Computed values

formula & system & functional & remark & E(product) − E(empty glass) − E(free molecule) [eV] \\
\hline
GeSe in non-crystalline form & reaction Ge-Ge + H2O → Ge-OH + H-Ge of one molecule with one Ge-Ge bond, at one 2.65 Å bond selected for low transition-state energy, attacked Ge coordinated by 2 Se and 2 Ge, leaving Ge by 2 Se and 2 Ge, its other bonds at 99°, 108° and 140° to the breaking bond & r²SCAN on r²SCAN+rVV10 geometries & the same calculation in r2SCAN+rVV10 missed its lab check on reaction energies; a learned potential made the glass & 0.79 \\